DFT results

cubic Pt₆In₂B (space group Fm3̄m, no. 225) by r²SCAN -> ε′(633 nm) -9.3, ε_2 at 633 nm 29
monoclinic V₅Mo₇ (space group C2/m, no. 12) by r²SCAN -> ε′(633 nm) -1.9, ε_2 at 633 nm 28
rhombohedral Sc₃ZrRu₄ (space group R3̄m, no. 166) by r²SCAN -> ε′(633 nm) 7.9, ε_2 at 633 nm 14
rhombohedral V₂Ru₃Si₂ (space group R3m, no. 160) by r²SCAN -> ε′(633 nm) 28, ε_2 at 633 nm 39
orthorhombic Mg₂In₅Bi (space group Pbam, no. 55) by r²SCAN -> ε′(633 nm) -34, ε_2 at 633 nm 21
tetragonal LiSr₂Pt₄Si₃ (space group P4̄m2, no. 115) by r²SCAN -> ε′(633 nm) -7.4, ε_2 at 633 nm 10
LaSc2Ir2 (space group I4/mmm) by r²SCAN -> ε′(633 nm) 1.6, ε_2 at 633 nm 16
orthorhombic LuAu₃ (space group Pmmn, no. 59) by r²SCAN -> ε′(633 nm) -9.2, ε_2 at 633 nm 16